Simulation summary

Within PBEsol on r2SCAN geometries, Ge migration by the vacancy mechanism in TiSi2 (Fddd) (on Si's site, paired with a vacancy of Si, axes a < b < c, rich limits set by the pure elements or spontaneous vacancies, ignoring other compounds) (remark: the same calculation in r2SCAN missed its lab check; diffusion in real samples may be far faster) is found to have a diffusion activation energy at the equilibrium vacancy concentration under Ti-rich conditions of 2.43 eV and a diffusion activation energy at the equilibrium vacancy concentration under Si-rich conditions of 3.43 eV.
Within RPBE on r2SCAN geometries, W diffusion by exchange with a vacancy in cubic RuAl (ruthenium monoaluminide) (Pm-3m, No. 221) (Al sublattice, paired with V_Al, rich limits at the elemental references or the onset of spontaneous vacancy formation, other compounds not considered) (remark: the same calculation in r2SCAN missed its lab check; the vacancy wasn't relaxed in its final electronic state; diffusion in real samples may be far faster) is found to have a diffusion activation energy at the equilibrium vacancy concentration under Ru-rich conditions of 6.50 eV and a diffusion activation energy at the equilibrium vacancy concentration under Al-rich conditions of 7.76 eV.
Within PBEsol on r2SCAN geometries, Mg migration by the vacancy mechanism in NiAl (Pm-3m) (on Ni's site, paired with a vacancy of Ni, rich limits set by the pure elements or spontaneous vacancies, ignoring other compounds) (remark: the same calculation in r2SCAN missed its lab check; an upper bound; diffusion in real samples may be far faster) is found to have a diffusion activation energy at the equilibrium vacancy concentration under Ni-rich conditions of 3.71 eV and a diffusion activation energy at the equilibrium vacancy concentration under Al-rich conditions of 2.60 eV.
Ru diffusion by exchange with a vacancy in cubic TiN (titanium(III) nitride) (Fm-3m, No. 225) (Ti sublattice, paired with V_Ti, rich limits at the elemental references or the onset of spontaneous vacancy formation, other compounds not considered) was studied in DFT-r2SCAN (remark: this method missed its lab check; diffusion in real samples may be far faster), where its diffusion activation energy at the equilibrium vacancy concentration under Ti-rich conditions equals 5.55 eV and its diffusion activation energy at the equilibrium vacancy concentration under N-rich conditions equals 3.34 eV.